Computed values

BeIn2At4 [P21], gap: HSE06, wavelength: 589, thickness: 500 by HSE06, changed by as much as spin-orbit coupling changes PBE's -> calculated Eg^SOC 1.93 eV
trigonal bismuth telluride iodide [#156], gap: HSE06, wavelength: 589, thickness: 500 by HSE06, changed by as much as spin-orbit coupling changes PBE's -> calculated Eg^SOC 0.69 eV; vs experiment: optical gap 0.46 eV (light polarised E parallel to c, possibly direct transition)
monoclinic CsRbO [#12], gap: HSE06, wavelength: 589, thickness: 500 by HSE06 (with r2SCAN's spin-orbit coupling added) -> calculated Eg^SOC 2.09 eV, calculated band gap indirectness with SOC (E_dir − Eg) 0.02 eV
cubic potassium germanium bromide [#198], gap: HSE06, wavelength: 589, thickness: 500 by HSE06, changed by as much as spin-orbit coupling changes PBE's -> calculated Eg^SOC 3.79 eV
triclinic Ca6Sn5Si7O30 [#2] by r2SCANh -> calculated Eg^SOC 5.21 eV, E_compound − E_competing phases 15 meV/atom
trigonal NaI7O18 [#143] by DFT-HSE06 -> calculated Eg^SOC 3.90 eV
cubic Na3LiRe4O16 [#215] by DFT-HSE06 -> calculated Eg^SOC 6.23 eV, density ρ 2.45 g/cm3, E_compound − E_competing phases 2 meV/atom